Simulation summary

We ran DD-RSH-CAM on interstitial Ni in 4H-SiC (P63mc) and found that its distance from the Ni atom to its nearest neighbour, C (charge +2) is 2.08 Å, its distance from the Ni atom to its nearest neighbour, C (charge +1) is 1.95 Å and its distance from the Ni atom to its nearest neighbour, C (charge 0) is 1.98 Å.